Mg2ZrIr3 (Cmmm) by r2SCAN meta-GGA => E_form -0.7 eV/atom
calciotantite (CaTa₄O₁₁) by DD-r2SCANH with spin-orbit coupling => DD-r²SCANH direct–fundamental gap difference Eg,dir − Eg 0.16 eV
Tl₂CS₃ (C2/c, No. 15) by HSEsol => net spin moment 0.0 μB/atom
NaSn₂As₂ (R3̄m, No. 166) by optB86b-vdW => D_calc 5.25 g/cc, energy above the lowest-energy combination of other phases -25 meV per atom, total DOS at the Fermi energy 0.34 per eV per atom